First-principles data

GaSb [F-43m], fully relaxed (110)[001] shear deformation by HSE06 on r2SCAN geometries (remark: on a coarse k-mesh that may miss the band edges) => energy gap E_g at the strain of maximum r2SCAN stress 0.00 eV
AlAs [F-43m], in compression along [100], other stresses relaxed by r2SCAN (remark: on a k-mesh that may miss the band edges) => calculated band gap at 22% compressive strain 0.00 eV, calculated band gap at 24% compressive strain 0.00 eV, calculated band gap at 26% compressive strain 0.00 eV, calculated band gap at 28% compressive strain 0.00 eV, calculated band gap at 30% compressive strain 0.00 eV